First-principles data

GaAlSb2 (R3m) by r2SCAN → computed Kane energy EP of the lowest direct interband transition 9.34 eV
Ga₂SbP (P4̄m2, no. 115), gap: HSE06, wavelength: 589, thickness: 500 by r2SCAN → computed Kane energy EP of the lowest direct interband transition 3.31 eV
chalcopyrite CuBS₂ by r2SCAN+rVV10 → computed Kane energy EP of the lowest direct interband transition 0.00 eV
Dy₆NpO₁₂ (R3̄, no. 148) by r2SCAN (remark: 4f levels left out) → computed Kane energy EP of the lowest direct interband transition 0.00 eV